First-principles data

Within DFT-HSE06, interstitial N near the interface of amorphous HfO2 on amorphous InGaZn4O7 (0.6 Å into the amorphous HfO2 from interface 2, bonded to 3 O at charge +5, bonded to 1 Hf + 1 In + 1 O + 1 Zn at charge -1, Fermi level at the VBM of amorphous InGaZn4O7, against N2 molecules) (remark: one site in one model; includes a wider rearrangement of the stack; the defect moves or rebonds away from this site; not converged with the cell's size; not checked against measurements) is found to have a formation energy (charge -1) of 6.21 eV.
Within DD-PBE0, interstitial F in amorphous In2O3 (at a site where it rests at charge -1 as a fluoride ion, with F bonded to In at 2.17 Å, In at 2.19 Å, In at 2.59 Å, Fermi level at the conduction band minimum, against ½F2) (remark: a learned potential made the glass; not checked against measurements; one site in one model) is found to have a formation energy (charge -1) of -2.80 eV.